| Compound | Symmetry | System | Theory | Remark | Result |
|---|---|---|---|---|---|
| strontium lutetium oxide | I41/amd | Cl on the O site (Cl(O)), 1 in 16 | HSE | doubtful: it includes the strain energy of another functional's geometry | energy of substitution 4.3 eV |
| MgNi2Ga (110) | P4/mmm | 4.1 Å film | r2SCAN+rVV10 | - | surface energy γ 1.5 J/m² |
| Mn3CoAl4 | P4/mmm | Ge substituting for Al (12-fold site), 1 in 16 | PBEsol+DMFT | - | highest long-lived on-site d-electron moment in the paramagnetic (PM) phase 2.619 μB; maximum equal-time d-shell moment 3.008 μB |
| Hf5TiC3N3 | P3m1 | - | r²SCAN | - | unit cell dimension a 3.215 Å; lattice parameter c 15.70 Å |